Simulation summary

ordered Hf0.75Ti0.25Sn2 [P422] by PBEsol (remark: doubtful: the cell and its end members may not have kept one structure) -> mixing enthalpy with respect to I4/mcm HfSn2 and I4/mcm TiSn2 2.589 meV per atom